Computed values

formula, space group, functional, mixing energy relative to InAl3As3Sb and InAl3As3Bi in the P3m1 structure [meV atom⁻¹]
In2Al6As6BiSb, Cm, GGA-PBEsol, 0.317